{"formula": "Y2Pt3AuAl4", "sg": "P-4m2, no. 115", "case": "palladium substituting for platinum (4-fold site), 1 in 12", "xc": "r²SCAN", "unit-cell parameter a [Å]": 4.230, "cell parameter along the c axis [Å]": 10.40, "average distance from the dopant site to its 4 nearest neighbors [Å]": 2.546, "relative change in volume per atom [%]": 0.050}
{"formula": "1T-niobium(IV) selenide", "sg": "P-3m1, no. 164", "case": "lead substituting for niobium, 11.1% Pb", "xc": "r²SCAN+rVV10", "unit-cell parameter a [Å]": 3.601, "cell parameter along the c axis [Å]": 6.130, "average distance from the dopant site to its 6 nearest neighbors [Å]": 2.797, "relative change in volume per atom [%]": 3.852}
{"formula": "BaPd6Ge4", "sg": "P-6m2, no. 187", "case": "indium substituting for germanium (9-fold site), 1 in 12", "xc": "r²SCAN", "unit-cell parameter a [Å]": 7.308, "cell parameter along the c axis [Å]": 4.177, "average distance from the dopant site to its 9 nearest neighbors [Å]": 2.730, "relative change in volume per atom [%]": 1.442}
{"formula": "NbVO5", "sg": "Pnma", "case": "Ru substituting for V, 1 in 4", "xc": "r²SCAN", "unit-cell parameter a [Å]": 11.94, "lattice constant b [Å]": 5.566, "cell parameter along the c axis [Å]": 7.019, "average distance from the dopant site to its 4 nearest neighbors [Å]": 1.783, "relative change in volume per atom [%]": 1.022}
{"formula": "W (wolfram)", "sg": "Pm-3n, no. 223", "case": "substitutional aluminum (12-fold site), 1 in 32", "xc": "r²SCAN", "unit-cell parameter a [Å]": 5.045, "average distance from the dopant site to its 12 nearest neighbors [Å]": 2.806, "relative change in volume per atom [%]": -0.489}
{"formula": "SrIn2SnO6", "sg": "R3, no. 146", "case": "calcium substituting for strontium, 1 in 4", "xc": "r²SCAN", "unit-cell parameter a [Å]": 5.600, "cell parameter along the c axis [Å]": 14.86, "average distance from the dopant site to its 6 nearest neighbors [Å]": 2.407, "relative change in volume per atom [%]": -0.966}
{"formula": "Cd5Hg2S6Se", "sg": "Imm2", "xc": "r²SCAN", "unit-cell parameter a [Å]": 4.195, "lattice constant b [Å]": 4.197, "cell parameter along the c axis [Å]": 41.42}
{"formula": "ZrNi2Al5", "sg": "I4/mmm, no. 139", "case": "hafnium substituting for zirconium, 1 in 5", "xc": "r²SCAN", "unit-cell parameter a [Å]": 3.994, "cell parameter along the c axis [Å]": 14.48, "average distance from the dopant site to its 12 nearest neighbors [Å]": 2.891, "relative change in volume per atom [%]": -0.261}
{"formula": "Ba3MgO", "sg": "Pm-3m", "case": "Li substituting for Mg, 1 in 8", "xc": "r²SCAN", "unit-cell parameter a [Å]": 5.594, "average distance from the dopant site to its 12 nearest neighbors [Å]": 3.977, "relative change in volume per atom [%]": 0.240}
{"formula": "MnCo2Ni5", "sg": "Fmm2, no. 42", "xc": "r²SCAN", "unit-cell parameter a [Å]": 4.946, "lattice constant b [Å]": 8.159, "cell parameter along the c axis [Å]": 8.692, "D_calc [g/cm³]": 8.830, "mean NN distance [Å]": 2.454, "mean interatomic distance between nickel and its 12 nearest neighbouring atoms [Å]": 2.492}
{"formula": "HfZrNb2N4", "sg": "P3m1, no. 156", "xc": "r²SCAN", "unit-cell parameter a [Å]": 3.063, "cell parameter along the c axis [Å]": 11.04}
{"formula": "RbFeS2O8", "sg": "P-3", "xc": "r²SCAN", "remark": "not the ground state", "unit-cell parameter a [Å]": 4.877, "cell parameter along the c axis [Å]": 8.303}
{"formula": "Y12Ni6Sn", "sg": "Im-3, no. 204", "xc": "r²SCAN", "unit-cell parameter a [Å]": 9.729}
{"formula": "K8Na3Tl13", "sg": "R-3m, no. 166", "case": "barium substituting for potassium (12-fold site), 1 in 8", "xc": "r²SCAN", "unit-cell parameter a [Å]": 11.25, "cell parameter along the c axis [Å]": 23.05, "average distance from the dopant site to its 12 nearest neighbors [Å]": 3.767, "relative change in volume per atom [%]": 0.740}
{"formula": "Li2ScRhO4", "sg": "P2/m", "case": "Co substituting for Li (site 2 of 2), 1 in 8", "xc": "GGA-PBEsol", "unit-cell parameter a [Å]": 4.966, "lattice constant b [Å]": 3.096, "cell parameter along the c axis [Å]": 5.244, "average distance from the dopant site to its 6 nearest neighbors [Å]": 2.140, "relative change in volume per atom [%]": 0.663}
{"formula": "alpha-PbO2-type GeO2", "sg": "Pbcn", "case": "Bi substituting for Ge, 1 in 8", "xc": "r²SCAN", "unit-cell parameter a [Å]": 4.428, "lattice constant b [Å]": 5.429, "cell parameter along the c axis [Å]": 4.897, "average distance from the dopant site to its 6 nearest neighbors [Å]": 2.153, "relative change in volume per atom [%]": 7.463}
{"formula": "WTiMo2Se8", "sg": "Cm, no. 8", "case": "nitrogen substituting for selenium (site 4 of 8), 1 in 16", "xc": "r²SCAN+D3(BJ)", "unit-cell parameter a [Å]": 26.57, "lattice constant b [Å]": 3.305, "cell parameter along the c axis [Å]": 5.758, "average distance from the dopant site to its 3 nearest neighbors [Å]": 1.957, "relative change in volume per atom [%]": -0.841}
{"formula": "RbBrF2", "sg": "R-3m", "case": "Cs substituting for Rb, 12.5% Cs", "xc": "HSE", "unit-cell parameter a [Å]": 4.637, "cell parameter along the c axis [Å]": 18.36, "average distance from the dopant site to its 6 nearest neighbors [Å]": 3.023, "relative change in volume per atom [%]": 1.858}
{"formula": "AuCuSn2", "sg": "R-3", "case": "Li substituting for Cu (next to 1 Au, 1 Cu and 6 Sn), 1 in 6", "xc": "r²SCAN", "unit-cell parameter a [Å]": 7.379, "cell parameter along the c axis [Å]": 15.99, "average distance from the dopant site to its 8 nearest neighbors [Å]": 2.757, "relative change in volume per atom [%]": 0.703}
{"formula": "Sr4Ga3Ge", "sg": "Pmm2, no. 25", "case": "lanthanum substituting for strontium (next to 5 Ga and 2 Ge), 1 in 16", "xc": "r²SCAN", "unit-cell parameter a [Å]": 4.353, "lattice constant b [Å]": 4.736, "cell parameter along the c axis [Å]": 11.79, "average distance from the dopant site to its 7 nearest neighbors [Å]": 3.301, "relative change in volume per atom [%]": -0.664}
{"formula": "In2Ga2Al3N7", "sg": "R3m, no. 160", "case": "germanium substituting for gallium (site 1 of 2), 1 in 6", "xc": "r²SCAN", "unit-cell parameter a [Å]": 3.236, "cell parameter along the c axis [Å]": 56.40, "average distance from the dopant site to its 4 nearest neighbors [Å]": 1.904, "relative change in volume per atom [%]": 0.605}
{"formula": "HfTaN2", "sg": "P-3m1", "xc": "r²SCAN", "unit-cell parameter a [Å]": 2.999, "cell parameter along the c axis [Å]": 5.828, "D_calc [g/cm³]": 14.17, "mean NN distance [Å]": 2.246, "closest atom–atom distance [Å]": 2.229}
{"formula": "Ba2CoMoO6", "sg": "Fm-3m", "case": "W substituting for Mo, 1 in 4", "xc": "r²SCAN", "remark": "doubtful: the cells may differ in a second way, such as a distortion that only some of them made, so their differences needn't come from the stated change", "unit-cell parameter a [Å]": 8.073, "average distance from the dopant site to its 6 nearest neighbors [Å]": 1.929, "relative change in volume per atom [%]": 0.612}
{"formula": "zincblende indium mononitride", "case": "phosphorus substituting for indium, 1 in 16", "xc": "r²SCAN", "unit-cell parameter a [Å]": 4.957, "average distance from the dopant site to its 4 nearest neighbors [Å]": 1.699, "relative change in volume per atom [%]": -2.518}
{"formula": "Sc3RhGaAl2Ge2", "sg": "Amm2, no. 38", "xc": "r²SCAN", "unit-cell parameter a [Å]": 4.060, "lattice constant b [Å]": 11.48, "cell parameter along the c axis [Å]": 6.670, "D_calc [g/cm³]": 5.411, "mean NN distance [Å]": 2.635, "mean interatomic distance between germanium and its 9 nearest neighbouring atoms [Å]": 2.766}
{"formula": "A15 Nb3Sn", "sg": "Pm-3n", "case": "Ta substituting for Nb, 1 in 24", "xc": "r²SCAN", "unit-cell parameter a [Å]": 5.304, "relative change in volume per atom [%]": -0.045}
{"formula": "mitrofanovite Pt3Te4", "sg": "R-3m, no. 166", "case": "rhodium substituting for platinum (next to 3 Pt and 3 Te), 16.7% Rh", "xc": "r²SCAN", "unit-cell parameter a [Å]": 4.004, "average distance from the dopant site to its 6 nearest neighbors [Å]": 2.658, "relative change in volume per atom [%]": -0.242}
{"formula": "Y2VPO8", "sg": "I-4m2", "case": "N substituting for P, 1 in 4", "xc": "r²SCAN", "unit-cell parameter a [Å]": 7.029, "cell parameter along the c axis [Å]": 6.104, "average distance from the dopant site to its 4 nearest neighbors [Å]": 1.388, "relative change in volume per atom [%]": -0.815}
{"formula": "ordered Cd0.5Hg0.5Te", "sg": "P3m1, no. 156", "xc": "r²SCAN", "unit-cell parameter a [Å]": 4.637, "cell parameter along the c axis [Å]": 7.605}
{"formula": "Ga2Se2Te", "sg": "I41md, no. 109", "case": "nickel substituting for gallium, 1 in 16", "xc": "r²SCAN", "unit-cell parameter a [Å]": 7.332, "cell parameter along the c axis [Å]": 10.77, "average distance from the dopant site to its 4 nearest neighbors [Å]": 2.417, "relative change in volume per atom [%]": -0.770}
{"formula": "NaAgF2", "sg": "P63/mmc", "xc": "r²SCAN", "unit-cell parameter a [Å]": 3.226, "cell parameter along the c axis [Å]": 11.66}
{"formula": "Ta2NbCo9", "sg": "R-3m, no. 166", "xc": "GGA-PBEsol", "unit-cell parameter a [Å]": 5.091, "cell parameter along the c axis [Å]": 18.51, "D_calc [g/cm³]": 11.81, "mean NN distance [Å]": 2.460, "closest atom–atom distance [Å]": 2.404}